{"compound": "tetragonal In₄AsTe₃", "space_group": "#139", "method": "r2SCAN+rVV10", "contribution of {001} to the surface area of the equilibrium crystal shape (ECS) [%]": 8.9}
{"compound": "tetragonal SrBe₂N₂", "space_group": "#140", "method": "DFT (r2SCAN)", "bulk elastic modulus [GPa]": 113}
{"compound": "tetragonal CZTSe (Cu₂ZnSnSe₄)", "space_group": "#121", "method": "DFT (r2SCAN)", "ρ_calc [g cm⁻³]": 5.63, "decomposition energy ΔE_d (compound minus competing phases) [meV atom⁻¹]": 9, "cohesive energy [eV/atom]": 3.30, "expt.": "density = 5.67 g/cm³ (stannite, 298 K)"}
{"compound": "β-germanium telluride", "method": "hybrid DFT (HSE06)", "computed VBM–CBM gap [eV]": 0.49, "expt.": "GeTe (amorphous): optical gap = 0.7 eV (298 K, Tauc extrapolation, optical absorption)"}
{"compound": "monoclinic Ag₂CdGeS₄", "space_group": "#7", "method": "HSE06 with spin-orbit coupling where it matters, at 300 K", "HSE06 hole DOS mass [m0]": 1.94}
{"compound": "tetragonal HgZnTe₂", "space_group": "#115", "method": "DFT (PBEsol)", "rigidity modulus [GPa]": 18, "Young's modulus [GPa]": 48}
{"compound": "hexagonal RhTa₃S₆", "space_group": "#182", "method": "r2SCAN+rVV10", "bulk elastic modulus [GPa]": 116}
{"compound": "monoclinic Nd₂NI₃", "space_group": "#12", "method": "the study of doping limits (r2SCAN+rVV10, against HSE06's band edges)", "n-type Fermi-level limit below E_C [eV]": -1.00, "E_F − E_V at the p-type doping limit [eV]": 1.17}
{"compound": "cubic Sr₁₆Al₂₄AsO₄₈Se₃", "space_group": "#216", "method": "DFT (r2SCAN)", "remark": "the magnetic order is undecided", "magnetization M [μB per atom]": 0.01}
{"compound": "orthorhombic PrNiGe₃", "space_group": "#65", "method": "DFT (r2SCAN)", "formation energy [eV/atom]": -0.62}
{"compound": "orthorhombic Y₂MoO₆", "space_group": "#19", "system": "element: O, face: (1 0 1)", "method": "DFT (r2SCAN)", "surface V_O formation energy [eV]": 2.38}
{"compound": "farringtonite Mg3(PO4)2", "space_group": "P21/c", "system": "(011) surface", "method": "DFT (r2SCAN)", "semilocal EA [eV]": 2.33, "semilocal ionization energy [eV]": 8.24}